Simulation summary

PET-OMat-S (machine-learned potential) run on trigonal Zn4S3Se in P3m1, trigonal, (11-20) facet, 5.7 Å film finished: surface energy = 0.38 J/m²
DFT-PBE run on rock-salt LiCl, (110) facet, 9.0 Å film (remark: doubtful: it includes the strain energy of another functional's geometry) finished: surface energy = 0.31 J/m²
r²SCAN+D3(BJ) run on anti-CdI2-type Ag2F, (10-10) facet, 5.1 Å film (remark: doubtful: it includes the strain energy of another functional's geometry) finished: surface energy = 0.90 J/m²
SCAN run on cubic AlN in F-43m, cubic, (110) facet, 9.3 Å film (remark: doubtful: it includes the strain energy of another functional's geometry) finished: surface energy = 2.50 J/m²
PET-OMat-S (machine-learned potential) run on hexagonal RhCo in P-6m2, hexagonal, (11-20) facet, 4.0 Å film finished: surface energy = 2.35 J/m²
DFT (LDA) run on scheelite HfGeO4, (001) facet, 10.6 Å film (remark: doubtful: it includes the strain energy of another functional's geometry) finished: surface energy = 1.57 J/m²
DFT-PBEsol run on orthorhombic W3Ge2Si4 in Fmm2, orthorhombic, (010) facet, 6.9 Å film (remark: doubtful: it includes the strain energy of another functional's geometry) finished: surface energy = 2.08 J/m²
SCAN run on monoclinic NaLiSb2Se4 in Cm, monoclinic, (010) facet, 8.6 Å film (remark: doubtful: it includes the strain energy of another functional's geometry) finished: surface energy = 0.24 J/m²